According to LAK, ZrTiS4 (space group R-3m) (remark: doubtful: it includes the strain energy of another functional's geometry) has a formation enthalpy of -1.2 eV per atom. At the PBE+D3(BJ) level, double perovskite NbScBa2O6 shows a formation enthalpy of -3.2 eV per atom. According to SevenNet-l3i5 (machine-learned potential), Hf3ZrO8 (space group Amm2) has a formation enthalpy of -3.5 eV per atom. According to PET-OMat-S (machine-learned potential), NiFeSbCl (space group P3m1) has a formation enthalpy of 0.1 eV per atom.